Calculated properties

At the r²SCAN ΔSCF on r²SCAN+rVV10 geometries level, a Cl atom (bonded to Al of the surface) of reacted Si2Cl6 (split into Cl5Si2 (on Al and O) and Cl (on Al)) on pristine α-Al₂O₃(0001) (at a coverage of 0.73/nm²) (remark: not checked against measurements; other products may be lower) shows a Cl 2p3/2 binding energy shift relative to Cl bonded to Si in gas-phase Si₂Cl₆ of -2.83 eV, an initial-state contribution to the chlorine 2p3/2 chemical shift from chlorine bonded to silicon in Si₂Cl₆ vapour of -1.84 eV and a final-state term of ΔBE(Cl 2p3/2) vs. gas-phase Si₂Cl₆ (reference Cl bonded to Si) of -0.99 eV. According to LAK + Boltzmann transport with a constant mean free path, orthorhombic rhodium germanide (Rh₂Ge) in Pnma (after r2SCAN structural relaxation, unit cell with b < a < c) (remark: the same calculation in r2SCAN missed its lab check) has an ordinary Hall coefficient for B ∥ a and ω_cτ ≪ 1 at 295 K (R_H < 0 for electrons) of 1.78 ×10⁻¹⁰ m³/C, a weak-field ordinary Hall coefficient at 295 K with the magnetic field along the b axis of -1.63 ×10⁻¹⁰ m³/C, an ordinary weak-field Hall coefficient at 295 K with the field along the c axis (negative for electron-like carriers) of -4.48 ×10⁻¹⁰ m³/C and an ordinary Hall coefficient R_0 in the weak-field limit at 295 K, averaged over directions (negative for electron-like carriers) of -1.45 ×10⁻¹⁰ m³/C. At the r²SCAN+rVV10 level, one F atom on unsupported defective graphene (single C vacancy) (at the TS for diffusion through the layer) shows a net magnetic moment of 1 Bohr magnetons. According to B2GP-PLYP-D3(BJ)//ωB97X-D3(BJ), the gas-phase ion-pair formation e⁻ + HfCp2H → HfCp2⁺ + H⁻ + e⁻ (remark: not checked against measurements) has a thermodynamic threshold energy at 0 K of 8.11 eV. According to r²SCAN on HSE06 geometries, Mg substituting for Zn paired with the Zn vacancy (MgZn–VZn) in wurtzite zinc oxide in P6₃mc (charge -1, spin 1/2, about Cs symmetry, nucleus: O with 3 Zn at 2.00 to 2.01 Å, with the most spin) (remark: in a test radical the isotropic part was over 25% off the all-electron value) has an isotropic part of the ¹⁷O hyperfine tensor of -64.8 MHz and an anisotropic ¹⁷O hyperfine coupling constant b (A∥ = a + 2b) of -77.6 MHz. According to scalar-relativistic MP2, an isolated pair of neutral K and Hg atoms (lowest electronic state found, head-on collision, by centre-of-mass energy) (remark: not checked against measurements) has an internuclear separation at closest approach for E = 1 eV of 2.547 angstrom, an internuclear separation at closest approach for E = 3 eV of 2.199 angstrom, an internuclear separation at closest approach for E = 10 eV of 1.795 angstrom, an internuclear separation at closest approach for E = 30 eV of 1.454 angstrom, an internuclear separation at closest approach for E = 100 eV of 1.129 angstrom and an internuclear separation at closest approach for E = 300 eV of 0.871 angstrom. At the DFT-LDA level, w-Zn₀.₆₇Mg₀.₃₃O with 8.33% Se on the anion sublattice (zero stress, one Zn₃₂Mg₁₆O₄₄Se₄ special quasirandom structure (SQS)) (remark: the same calculation in HSE06 missed its lab check) shows a theoretical E_gap (counting any defect levels) of 1.32 eV. According to ωB97M-V/SMD//B3LYP-D4, aqueous-phase Si–F bond scission by water, assisted by HF, in a Si(OSiH₃)₃–F cluster representing fluorinated SiO₂ (3 extra explicit H2O, [etchant] = 1 M, associative pathway) (remark: this method missed its lab check) has an electronic energy ΔE of the prereaction complex referenced to the free reactants of -40.3 kJ mol⁻¹, an electronic energy ΔE of transition state 1 (hydrogen transfer and Si–O bond formation) referenced to the free reactants of -2.0 kJ mol⁻¹, an electronic energy of the adduct intermediate relative to the separated reactants of -13.0 kJ mol⁻¹, a ΔE_elec of the Si–F bond-breaking transition state TS2 vs. separated reactants of 2.8 kJ mol⁻¹ and an E_elec(PC) rel. to isolated reactants of -13.7 kJ mol⁻¹. According to rev-vdW-DF2//r²SCAN+rVV10, the reaction Y(CH3)3* → Y vacancy + Y(CH3)3(g) at a top Y atom (originally bonded to 8 F) on (010) facet of YF₃ (1.66 nm² surface cell) (remark: not checked against measurements) has an etch product desorption energy of 4.14 eV. At the PBE0-D3(BJ)//ωB97X-D3(BJ) level, MnO(OH)₂(g) dissociating to MnO(OH)(g) and OH(g) (remark: not checked against measurements) shows a BDE at 0 K of 3.14 eV. According to r²SCAN+rVV10, dicarbonyl(methylcyclopentadienyl)(nitrosyl)molybdenum adsorbed on a full inhibitor layer of bis(dimethylamino)dimethylsilane (bound by SiMe2(NMe2)2 → SiC6H17N2* + ½ H2; 2.0 per nm²), less one molecule per cell, on bare Mo(110) (1.54 nm² cell) (remark: not checked against measurements; the adsorbed molecule has taken so much charge that it has all but reacted) has an adsorption energy for molecular (undissociated) adsorption, negative if favourable of -6.69 eV. According to r²SCAN+rVV10, the etch step (*O)2SiF2 + MeOH(g) → (*O)SiF2(OCH3) + *OH (MeOH breaking the Si-O back bond; once the site has reacted with 1 HF) on a-SiO₂ (4.1 OH/nm²) (at the Si atom initially bonded to two F (1.57, 1.58 Å) and two O (1.59, 1.61 Å), 1.61 Å bond cleaved, 1.45 nm² surface cell) (remark: one patch of a glass that a learned potential made; one site of one small amorphous model; the surface is metastable, as it has a lower form; charges from the smooth valence density) has a summed Bader partial charge of the atoms supplied by the gas (transition state) of -0.04 e and a net charge of the gas-derived atoms from Bader analysis of the adsorbed product state of -0.08 e. At the r²SCAN+rVV10 level, the reaction Si-H + HCl → Si-Cl + H2 of one molecule with one Si-H bond in amorphous SiCN:H with a hydrogen content of 39 at.% (simulation cell Si₃₆N₂₂C₂₈H₅₄) (at one 1.5 Å bond picked as typical, with the attacked Si bonded to 1 H, 1 N and 2 C, and the leaving H to 1 Si, with the molecule beside it, before it reacts) (remark: the glass is a bond-switching model) shows an interatomic distance from the attacked Si center to the leaving-group H of 1.50 angstrom, a distance of the molecule's chlorine atom from the attacked silicon atom of 4.68 angstrom, a separation between the incoming molecule's Cl and the transferred H of 1.30 angstrom and a H(leaving)–H(transferred) distance of 2.73 angstrom. At the ωB97M-V/SMD//B3LYP-D4 level, the first transition state in the aqueous oxidation of the Ge-Si bond of GeH2(OH)-SiH3 (a cluster model of SiGe) by peracetic acid (3 further explicit waters, etchant at 1 mol/L, multistep oxidation; at this point: Si-O forms) shows a Wiberg bond index of the Ge–Si bond to the leaving group of 0.96, an intrinsic atomic orbital (IAO) charge on the Ge center of 0.63 e and a q_IAO(leaving Si) of 0.48 e. According to ωB97M-V/SMD//B3LYP-D4, HCl-mediated Zr–O bond scission in the ZrO₂ model cluster Zr(OH)₃-OZr(OH)₃ in water (via initial addition of the incoming ligand to the metal, 1 M etchant as a preformed complex, 3 added explicit waters) (remark: this method missed its lab check; the metal has fewer neighbors than in many solids, so may react far more easily than its film; the metal may hold too few waters; ωB97M-V's barriers on metals are below measured ones; forms with a further bridge, which can be much lower, were left out) has an effective activation Gibbs energy at 25 °C (maximum rise above the lowest preceding minimum, reactants included) of 50.4 kJ mol⁻¹ and a lg(k/s⁻¹) per bond from Eyring theory at 25 °C and c(preassociated etchant) = 1 mol/L of 4.0. At the r²SCAN level, decohesion at a (111) layer of interstitial hydrogen atoms in cubic Al (aluminum) in Fm3̄m (hydrogen sheet concentration 14.52/nm², equivalent to 1 in each primitive planar cell, neutral supercell, split at an interlayer distance of 2.30 Å) (remark: the guests by themselves already part the crystal) shows a traction at a rigid opening displacement of 0.25 Å of 14.3 GPa, a traction at a rigid opening displacement of 0.4 Å of 15.9 GPa, a traction at a rigid opening displacement of 0.45 Å of 15.8 GPa, a traction at a rigid opening displacement of 0.65 Å of 14.0 GPa, a traction at a rigid opening displacement of 0.9 Å of 10.5 GPa and a traction at a rigid opening displacement of 1.4 Å of 4.91 GPa. According to HSE06 on r²SCAN+rVV10 geometries, wurtzite-type AlN with zinc substituted on 4.17% and tantalum on 2.08% of the cation sites (zero stress, one Al₄₅Zn₂TaN₄₈ SQS supercell, coherent switching path through the planar layered-hexagonal structure) (remark: not checked against measurements) has a transition-state energy for polarization switching, relative to the initial polar state of 210.0 meV per formula unit. According to ωB97M-V//ωB97X-D3(BJ), the gas-phase dissociation RhCp(CO)(PF3)⁺ → RhCp(PF3) + CO⁺ (remark: not checked against measurements; a ground state's spin is unsure) has a ΔE_diss(0 K) of 9.09 eV. According to PBEsol on HSE06 geometries, B on Si's site next to interstitial C in diamond cubic Si in Fd-3m (charge 0, spin 1/2, about C2v symmetry) has a combined contribution of all boron atoms to the net spin magnetisation of 0.02 electrons, a combined contribution of all carbon atoms to the net spin magnetisation of 0.41 electrons and a combined contribution of all silicon atoms to the net spin magnetisation of 0.57 electrons. At the harmonic transition-state theory on optB88-vdW//rev-vdW-DF2 level, the reaction CH3C(CH3)CHC(CH3)CH3* → Hdmpd* + H* on Ru(10-15) (Hdmpd: 2,4-dimethyl-1,3-pentadiene) (remark: the same calculation in rev-vdW-DF2 missed its lab check on barriers) shows a log10 of the forward rate constant in s⁻¹ at 200 °C of 11.0, a log10 of the forward rate constant in s⁻¹ at 300 °C of 11.3, a log10 of the forward rate constant in s⁻¹ at 400 °C of 11.5 and a log10 k_b (s⁻¹ per site, unit coverages) at 300 °C of 5.5. According to DFT-LDA, P21/c-phase Hf₀.₅Zr₀.₅O₂ with an uncompensated oxygen-vacancy concentration of 1.56% of oxygen sites (in-plane lattice fixed to the polar phase's (001) plane at 0% biaxial strain, most stable orientation of this phase, one Hf₁₆Zr₁₆O₆₃ special quasirandom structure) (remark: not checked against measurements) has a shortest cell edge in the pseudocubic setting of 4.997 angstrom, a middle pseudocubic lattice parameter of 5.197 angstrom and a longest pseudocubic lattice constant of 5.207 angstrom. At the LAK on r²SCAN geometries level, InAs (F-43m) with C on 6.25% of the As sites (1.1×10²¹ cm⁻³) (periodic array of neutral dopants, at the undoped r2SCAN+rVV10 lattice, no spin-orbit coupling) (remark: the same calculation in HSE06 missed its lab check) shows an absorption-edge blueshift of 0.329 eV, an optical m* for p-type carriers of 0.541 m₀ and an ω_p (unscreened) of 1.68 eV. At the ωB97M-V/SMD//B3LYP-D4 level, the second transition state in the aqueous cleavage of the Ge-Si bond of Ge(OSiH3)2(SiH3)-SiH3 (a cluster model of SiGe under its native oxide) by HF (3 further explicit waters, etchant at 1 mol/L, associative path; at this point: Ge-Si breaks and H transfer) shows a Wiberg bond index of the Ge–Si bond to the leaving group of 0.17, an intrinsic atomic orbital (IAO) charge on the Ge center of 1.30 e and a q_IAO(leaving Si) of -0.20 e. According to transition-state theory with Eckart tunneling on r²SCAN-D4//ωB97X-D3(BJ), the addition reaction MoO₂Cl₂ + NH₃ → MoO(NH₂)(OH)Cl₂ in the gas phase (remark: not checked against measurements; may be far slower at low pressure) has a log10(k_∞/cm³ molecule⁻¹ s⁻¹) at 100 °C of -25.2, a log10(k_∞/cm³ molecule⁻¹ s⁻¹) at 200 °C of -22.8, a log10(k_∞/cm³ molecule⁻¹ s⁻¹) at 300 °C of -21.2 and a log10(k_∞/cm³ molecule⁻¹ s⁻¹) at 400 °C of -20.0.